Simulation summary

When NaMgSb (No. 129) is calculated with BEEF-vdW, the ΔEf is -0.50 eV/atom. We ran optB86b-vdW on Sr2Ca4TeSe2S3 (C2) (remark: doubtful: it includes the strain energy of another functional's geometry) and found that its ΔEf is -2.14 eV/atom. We ran BLYP on Ba3MgO (Pm-3m) and found that its ΔEf is -1.16 eV/atom. When K2HfBrI5 (No. 107) is calculated with PBEsol, the ΔEf is -1.42 eV/atom. We ran AM05 on Ge3S2Se (C2/c) (remark: doubtful: it includes the strain energy of another functional's geometry) and found that its ΔEf is -0.18 eV/atom. We ran optPBE-vdW on Rh3Pd3Zn3InGa2 (No. 35) and found that its ΔEf is -0.50 eV/atom. We ran HSE06 on LaV2CoIr (No. 63) and found that its ΔEf is -0.18 eV/atom. We ran BEEF-vdW on ordered BaSr0.5Ca3.5Mg (No. 107) and found that its ΔEf is 0.00 eV/atom. When Zr2Ta3Ir (R-3m) is calculated with rSCAN (remark: doubtful: it includes the strain energy of another functional's geometry), the ΔEf is -0.44 eV/atom. We ran r2SCAN on K2CdGeSe4 (No. 121) and found that its ΔEf is -0.96 eV/atom. We ran HSE06 on ScB4N5 (No. 119) (remark: doubtful: it includes the strain energy of another functional's geometry) and found that its ΔEf is -0.93 eV/atom. We ran OFR2 on V3Pd4 (No. 191) and found that its ΔEf is -0.17 eV/atom.